Computed values

KBiSSe [No. 8] | r2SCANh (remark: doubtful: it includes the strain energy of another functional's geometry) | energy relative to the R3m order with 33% unlike pairs 3.129 meV/atom